Calculated properties

At the optB88-vdW//PBE0-D3(BJ) level, the gas-phase reaction Zr(N(CH3)2)3Cp → ZrH(N(CH3)2)2Cp + CH3NCH2 (remark: the same calculation in ωB97M-V missed its lab check on main-group barriers; the saddle lies below the separated products) shows an activation enthalpy at 298 K (one step) of 170.8 kJ/mol.
According to ωB97M(2)//PBE0-D3(BJ), the gas-phase reaction AsH2(tBu) + HF → AsH(tBu)F + H2 (remark: not checked against measurements; the barrier from the reactants' complex may be much higher) has a H_TS − ΣH(separated reactants) at 298 K, one step of 206.3 kJ/mol.